Computed values

triclinic CdAgCuGeSe2Te2 (P1); DFT (PBEsol); atomic volume: 26.7 Å3/atom
trigonal Nb3RuC2N2 (P3m1), same cell size and shape as TaNb3C2N2; DFT (PBEsol); electronic density of states near the Fermi level (within about 0.2 eV): 0.450 states/eV per atom
Co2Ge (Pnma); DFT (PBEsol); electronic density of states near the Fermi level (within about 0.4 eV): 1.077 states/eV per atom; spin polarization ratio near the Fermi energy: -23.22 %; maximum site-projected spin moment: 0.645 μ_B
Sn3Sc2Se3Te3 (C2/m); DFT (r2SCAN); atomic volume: 28.6 Å3/atom
orthorhombic AlW3 intermetallic (Immm); RPA@r²SCAN; ΔH_f: 0.06 eV/atom
trigonal AuCoIn2 intermetallic (P3m1); DFT (PBEsol); ΔH_f: 0.25 eV/atom
trigonal VTi3S6Se2 (P3m1), same cell size and shape as W3VS6Se2; DFT (r2SCAN); net spin moment: 0.08 μ_B/atom
orthorhombic tantalum aluminum germanide (TaAlGe) (Cmcm), same cell size and shape as HfAlGe; rMS-RPBEl; calculated band gap E_g: 0.00 eV
orthorhombic CePtGa2 intermetallic (Cmcm); PET-OMat-S (machine-learned potential); Voigt–Reuss–Hill shear modulus: 49.86 GPa; Hill-averaged Young's modulus: 127.4 GPa; Poisson's ratio (Hill): 0.277; longitudinal sound velocity v_l (polycrystalline): 3.984 km s⁻¹; speed of sound (shear waves, polycrystal): 2.212 km s⁻¹; Debye characteristic temperature from elastic data: 273.3 K
tetragonal TiTaNiCu2 intermetallic (P4/nmm), -2.4% biaxial strain parallel to (110); DFT (PBEsol); atomic volume: 13.0 Å3/atom
rhombohedral iron platinum oxide (FePtO3) (R-3); DFT (PBEsol) (remark: not the ground state); atomic volume: 10.7 Å3/atom
tetragonal Nb7Cr intermetallic (I4/mmm); r²SCAN+rVV10; atomic volume: 17.0 Å3/atom
monoclinic Zn2Pb4N2AsP (Pm); hybrid DFT (HSE06); mass per unit volume: 7.781 g/cm³; average nearest-neighbor distance ⟨d_NN⟩: 2.262 Å; unit cell dimension a: 6.357 Å; lattice constant b: 3.843 Å; unit cell dimension c: 9.650 Å; angle between the a and c axes of the conventional cell: 98.14 degrees
rhombohedral CoPd3Pt3 intermetallic (R3m); DFT (r2SCAN); atomic volume: 14.6 Å3/atom
tetragonal thallium iridium bromide (Tl2IrBr5) (P4/mmm); revTPSS (remark: doubtful); electronic density of states near the Fermi level (within about 0.2 eV): 0.644 states/eV per atom
TaGaO2 (R-3m); SG4; atomic volume: 12.6 Å3/atom
PbTl2MoWO8 (R3m); r²SCAN50; calculated band gap E_g: 7.09 eV
rhombohedral scandium telluride (Sc2Te3) (R-3c); DFT (PBEsol); bulk elastic modulus: 52 GPa
tetragonal ordered Mg0.5Hg0.5GeP2 (I-4), ε_[001] = -1.2%, uniaxial; DFT (PBEsol); electron effective mass: 0.11 m₀
orthorhombic iridium thallium bismuth oxide (IrTl2BiO8) (Cmmm); hybrid DFT (HSE06); net spin moment: 0.17 μ_B/atom
orthorhombic ordered PbS0.2Te0.8 (Imm2); hybrid DFT (HSE06); calculated lowest direct band-gap energy E_dir: 1.099 eV
hexagonal Sc2Al intermetallic (P6_3/mmc), +1% (10-10) biaxial strain, out-of-plane dimension fixed; DFT (r2SCAN); electronic density of states near the Fermi level (within about 0.2 eV): 1.207 states/eV per atom; E_strain: 2.076 meV/atom; average in-plane normal stress (+ tensile, − compressive): 1.650 GPa
Cr3AgSe8 (C2/m), no spin; DFT (r2SCAN); atomic volume: 23.7 Å3/atom
CrAsS4, nanosheet; DFT (LDA); maximum site-projected spin moment: 2.300 μ_B